{"compound": "clean w-ZnO(10-10)", "system": "reaction MoO2Cl* → MoO2* + Cl* (further dissociation; following MoO2Cl2 → MoO2Cl* + Cl*; the grafted Mo is bonded to two O of the surface), 1.34 nm² supercell", "method": "r2SCAN+rVV10", "d(Cl–Zn) at the TS (bond formed) [angstrom]": 3.19, "transition-state interatomic distance of the Mo–Cl bond broken in the reaction [angstrom]": 3.44, "lower bound on the magnitude of the imaginary frequency at the transition state [cm-1]": 74}